- ruthenium solute at the Σ9 (114)[1-10] coincidence-site-lattice symmetric tilt boundary in bcc tungsten, W substitutional site, 2.0 Å off the boundary plane, 1 solute/0.85 nm²: r²SCAN (remark: this method missed its lab check) solute segregation energy, referenced to a substitutional site in bulk W (negative values favour segregation) -1.03 eV